{"compound": "monoclinic zirconium(IV) oxide", "space_group": "P2_1/c, No. 14", "system": "defect pair of zirconium-site scandium and zirconium-site scandium, q = -1, S = 1/2, approximately C1 symmetry", "method": "DD-PBE0 on HSE06 geometries", "remark": "this charge is never the stable one", "net spin on all the O atoms [electrons]": 1.03, "net spin on all the Sc atoms [electrons]": -0.02, "net spin on all the Zr atoms [electrons]": -0.02}
{"compound": "cubic yttrium sesquioxide", "space_group": "Ia-3, No. 206", "system": "defect pair of yttrium-site zirconium and interstitial oxygen, 0 charge state, spin-1/2, at the Y site with 6 O neighbors at an average distance of 2.28 Å, near-C1 symmetry", "method": "hybrid DFT (HSE06)", "remark": "this charge is never the stable one", "net spin on all the O atoms [electrons]": 1.01, "net spin on all the Y atoms [electrons]": 0.00, "net spin on all the Zr atoms [electrons]": -0.02}